First-principles data

BaSrZr2O6 (P4/mmm), -3% biaxial strain in the (001) plane; LDA; energy relative to the unstrained cell 35.10 meV/atom; mean in-plane stress, positive in tension -14.18 GPa
Pb2SSe, isolated sheet, biaxial strain ε∥ = -0.75%; WC; energy relative to the unstrained cell 1.401 meV/atom; mean in-plane stress, positive in tension -0.667 N/m
Ta2NS (No. 38), +2.4% axial strain along [010] at fixed cross-section; PET-OMAD-S (machine-learned potential); energy relative to the unstrained cell 7.544 meV/atom; uniaxial stress, positive in tension 7.195 GPa
SnGeO4 (No. 14), +1% (001) biaxial strain, out-of-plane dimension fixed; vdW-DF2; energy relative to the unstrained cell 2.136 meV/atom; mean in-plane stress, positive in tension 2.837 GPa
Mn2FePtNi4 (No. 25), (010)-plane biaxial strain: -1.5%; MACE-MPA-0 (machine-learned potential); energy relative to the unstrained cell 4.909 meV/atom; mean in-plane stress, positive in tension -4.426 GPa
NaAuC2N2 (No. 148), +1% (0001) biaxial strain, out-of-plane dimension fixed; SevenNet-l3i5 (machine-learned potential); energy relative to the unstrained cell 0.395 meV/atom; mean in-plane stress, positive in tension 0.338 GPa
orthorhombic CsPbBr3 (Pnma), -1% uniaxial strain along [100]; MACE-MPA-0+D3(BJ) (machine-learned potential); energy relative to the unstrained cell 0.138 meV/atom; uniaxial stress, positive in tension -0.117 GPa
CsLaS2 (R-3m), +4.5% shear strain between [0001] and [1-100]; PET-MAD-S 1.6 (machine-learned potential); energy relative to the unstrained cell 4.929 meV/atom; shear stress 1.105 GPa